We ran r2SCAN+rVV10 on Sr3Y2UP6 in C2/m and found that its vibrational free energy (50 K) is 34 meV/atom, its vibrational free energy (100 K) is 31 meV/atom, its vibrational free energy (200 K) is 14 meV/atom, its vibrational free energy (298 K) is -13 meV/atom, its vibrational free energy (600 K) is -139 meV/atom and its vibrational free energy (1000 K) is -366 meV/atom. We ran DFT-r2SCAN on magnesium tin nitride in I-42d and found that its vibrational free energy (50 K) is 73 meV/atom, its vibrational free energy (100 K) is 72 meV/atom, its vibrational free energy (200 K) is 64 meV/atom, its vibrational free energy (298 K) is 50 meV/atom, its vibrational free energy (600 K) is -29 meV/atom and its vibrational free energy (1000 K) is -187 meV/atom. We ran r2SCAN+U on Rb2CaMnF6 in Fm-3m and found that its vibrational free energy (50 K) is 35 meV/atom, its vibrational free energy (100 K) is 31 meV/atom, its vibrational free energy (200 K) is 12 meV/atom, its vibrational free energy (298 K) is -18 meV/atom, its vibrational free energy (600 K) is -150 meV/atom and its vibrational free energy (1000 K) is -384 meV/atom. We ran DFT-r2SCAN on hafnium(IV) silicate in I41/amd and found that its vibrational free energy (50 K) is 88 meV/atom, its vibrational free energy (100 K) is 87 meV/atom, its vibrational free energy (200 K) is 81 meV/atom, its vibrational free energy (298 K) is 68 meV/atom, its vibrational free energy (600 K) is -2 meV/atom and its vibrational free energy (1000 K) is -147 meV/atom. When CsDyCdTe3 in Cmcm is calculated with r2SCAN+rVV10, the vibrational free energy (50 K) is 14 meV/atom, the vibrational free energy (100 K) is 5 meV/atom, the vibrational free energy (200 K) is -28 meV/atom, the vibrational free energy (298 K) is -74 meV/atom, the vibrational free energy (600 K) is -258 meV/atom and the vibrational free energy (1000 K) is -563 meV/atom. We ran DFT-r2SCAN on Ba6Ru3O14 in P3 and found that its vibrational free energy (50 K) is 49 meV/atom, its vibrational free energy (100 K) is 45 meV/atom, its vibrational free energy (200 K) is 29 meV/atom, its vibrational free energy (298 K) is 3 meV/atom, its vibrational free energy (600 K) is -114 meV/atom and its vibrational free energy (1000 K) is -327 meV/atom. When Ba3Mn2V4O14F2 in C2/m is calculated with r2SCAN+U, the vibrational free energy (50 K) is 65 meV/atom, the vibrational free energy (100 K) is 62 meV/atom, the vibrational free energy (200 K) is 50 meV/atom, the vibrational free energy (298 K) is 30 meV/atom, the vibrational free energy (600 K) is -67 meV/atom and the vibrational free energy (1000 K) is -252 meV/atom. When Nb2BN in Cmcm is calculated with DFT-r2SCAN, the vibrational free energy (50 K) is 71 meV/atom, the vibrational free energy (100 K) is 70 meV/atom, the vibrational free energy (200 K) is 63 meV/atom, the vibrational free energy (298 K) is 49 meV/atom, the vibrational free energy (600 K) is -29 meV/atom and the vibrational free energy (1000 K) is -188 meV/atom. We ran DFT-r2SCAN on Ba5B4O10F2 in C2/c and found that its vibrational free energy (50 K) is 79 meV/atom, its vibrational free energy (100 K) is 77 meV/atom, its vibrational free energy (200 K) is 63 meV/atom, its vibrational free energy (298 K) is 42 meV/atom, its vibrational free energy (600 K) is -56 meV/atom and its vibrational free energy (1000 K) is -237 meV/atom. When CaSnO2S in P4mm is calculated with DFT-r2SCAN, the vibrational free energy (50 K) is 55 meV/atom, the vibrational free energy (100 K) is 53 meV/atom, the vibrational free energy (200 K) is 43 meV/atom, the vibrational free energy (298 K) is 24 meV/atom, the vibrational free energy (600 K) is -73 meV/atom and the vibrational free energy (1000 K) is -259 meV/atom. When Sc5Te3 in P63/mcm is calculated with DFT-r2SCAN, the vibrational free energy (50 K) is 28 meV/atom, the vibrational free energy (100 K) is 25 meV/atom, the vibrational free energy (200 K) is 5 meV/atom, the vibrational free energy (298 K) is -26 meV/atom, the vibrational free energy (600 K) is -165 meV/atom and the vibrational free energy (1000 K) is -408 meV/atom. When GaVO3 in Cmcm is calculated with r2SCAN+U, the vibrational free energy (50 K) is 74 meV/atom, the vibrational free energy (100 K) is 74 meV/atom, the vibrational free energy (200 K) is 67 meV/atom, the vibrational free energy (298 K) is 54 meV/atom, the vibrational free energy (600 K) is -19 meV/atom and the vibrational free energy (1000 K) is -172 meV/atom.